{"formula": "Pt4Ni5", "sg": "I4/mmm", "case": "+1.6% biaxial strain in the (001) plane, other dimensions held", "xc": "GGA-PBEsol", "remark": "doubtful", "ΔE vs. the undeformed cell [meV per atom]": 9.828}